Computed values

Crystal, System, Theory, Remark, Result
the reaction RhH(CO)4* → RhH(CO)3* + CO* on Rh(111) precovered with 7.9 CO per nm², 1.01 nm² cell, harmonic transition-state theory on r2SCAN+rVV10//rev-vdW-DF2, "the same calculation in rev-vdW-DF2 missed its lab check on clean surfaces' barriers; a bond is so stretched that an adsorbate may be little more than its pieces; a ligand is bound by another atom than usual; a pose with a barely broken bond is lower; an adsorbed state may be short-lived; the saddle has no imaginary mode on a rigid slab; the slab's lower magnetic state isn't used; may be too fast, as any rise to the separated fragments isn't counted", log10 of the forward rate constant in s⁻¹ (200 °C) 12.6; log10 of the forward rate constant in s⁻¹ (300 °C) 12.6; log10 of the forward rate constant in s⁻¹ (400 °C) 12.6
reaction Ir(EtCp)* + H* → Ir* + EtCpH* on Ir(100), EtCpH: 1-ethylcyclopentadiene, harmonic transition-state theory on optB88-vdW//rev-vdW-DF2, "the same calculation in rev-vdW-DF2 missed its lab check on barriers; only an estimate, as no saddle converged", "log10 of the forward rate constant in s⁻¹ (200 °C, per site at unit coverages) -16.7; log10 of the forward rate constant in s⁻¹ (300 °C, per site at unit coverages) -11.4; log10 of the forward rate constant in s⁻¹ (400 °C, per site at unit coverages) -7.6; log10 of the backward rate constant in s⁻¹ (300 °C, per site at unit coverages) -3.8"